{"compound": "amorphous Al2O3 with 7.2 OH per nm²", "system": "reaction C6H13S* + H* → HexSH at a full inhibitor layer of hexanethiol (bound by HexSH + OH* → C6H13S* + H2O; 4.5 per nm²), 1.11 nm² cell", "method": "r2SCAN+rVV10", "remark": "one patch of a glass that a learned potential made; the slab has a lower form", "H–S separation at the saddle point for the bond that forms [Å]": 1.65, "dTS(O–H) of the bond cleaved in the reaction [Å]": 1.33, "dTS(S–Al) of the bond cleaved in the reaction [Å]": 2.32, "lower limit on the imaginary-mode wavenumber at the TS [cm-1]": 1118, "zero-point vibrational energy correction to the reaction barrier [eV]": -0.13}
{"compound": "non-crystalline HfO2 with 6.7 surface OH groups per square nanometer", "system": "reaction C6H13S* + H* → HexSH at a full inhibitor layer of hexanethiol (bound by HexSH + OH* → C6H13S* + H2O; 4.2 per nm²), 1.19 nm² cell", "method": "r2SCAN+rVV10", "remark": "one patch of a glass that a learned potential made", "H–S separation at the saddle point for the bond that forms [Å]": 1.48, "dTS(O–H) of the bond cleaved in the reaction [Å]": 1.45, "dTS(S–Hf) of the bond cleaved in the reaction [Å]": 2.79, "lower limit on the imaginary-mode wavenumber at the TS [cm-1]": 412, "zero-point vibrational energy correction to the reaction barrier [eV]": -0.13}
{"compound": "bare Cu(111)", "system": "reaction C4H9S* + H2O → BuSH + OH* at a full inhibitor layer of butanethiol (bound by BuSH → C4H9S* + ½ H2; 6.1 per nm²), 1.48 nm² cell", "method": "r2SCAN+rVV10", "H–S separation at the saddle point for the bond that forms [Å]": 1.48, "dTS(O–H) of the bond cleaved in the reaction [Å]": 1.41, "smallest of the 3 scissile sulfur–copper bond distances at the transition state [Å]": 2.39, "longest of the 3 scissile S–Cu bond lengths in the TS geometry [Å]": 3.41, "lower limit on the imaginary-mode wavenumber at the TS [cm-1]": 454, "zero-point energy of the transition state less that of the separated reactants [eV]": -0.02}